Lu<sub>2</sub>Pt<sub>5</sub>Si<sub>2</sub> [P4/mmm, No. 123] by DFT (PBEsol) => lowest q = 0 optical phonon frequency ν<sub>opt</sub> (minus sign if imaginary) 71.40 1/cm